Computed values

Y6Ge2Te3Se (space group C2/m) by HSE06 => calculated E_gap 0.0 eV
TiKCsSeS2 (space group C2/m) by r2SCAN+rVV10 => magnitude of CQ(K) 1.56 MHz, highest nuclear quadrupole resonance frequency of potassium 0.817 MHz, EFG Vzz (Ti) 4.73 ×10²¹ V/m², Ti quadrupolar asymmetry parameter ηQ 0.42, magnitude of CQ(Ti) 28.2 MHz, highest nuclear quadrupole resonance frequency of titanium 5.94 MHz